crystal  method  result
H/OH-functionalized (111) diamond (H:OH = 2:1, ε = −0.7%)  HSE06  ionization energy I 4.42 eV
⅔ Br + ⅓ Cl on the Si face of 3C-SiC(111) at −2.5% strain  Ours   (r2SCAN)  ionization energy I 6.33 eV
⅔ H + ⅓ I on Si(111) at +2.5% strain  HSE06  ionization energy I 5.34 eV; electron affinity χs 4.38 eV
⅓ CH3 + ⅓ F + ⅓ H on Si(111) at −1.5% strain  Ours   (r2SCAN)  ionization energy I 4.74 eV; electron affinity χs 4.12 eV
CN grafted onto the C-polar (111) surface of 3C-SiC strained by −1%  Ours   (r2SCAN)  ionization energy I 11.6 eV; electron affinity χs 9.97 eV
Si(111) terminated with 2/3 OCH3 and 1/3 F under +1% strain  HSE06  ionization energy I 4.74 eV
Ge(111) terminated with 2/3 ML CH3 and 1/3 ML OH under −1% strain  Ours   (r2SCAN)  ionization energy I 3.85 eV